SiPN3 (Cc) | DFT-HSE06 | calculated band gap 5.84 eV
Rb8Li8Mg7CoO16 (Cm) | DFT-HSE06 | calculated band gap 3.61 eV